HfGeTe₄ (space group Cmc2₁, #36) was studied in r²SCAN+D4, where its ρ_calc equals 7.00 g/cm3 and its ΔE vs. competing phases equals -13 meV atom⁻¹. In experiments on it, the density is 7.35 g/cm³ (orthorhombic, 113 K, X-ray density).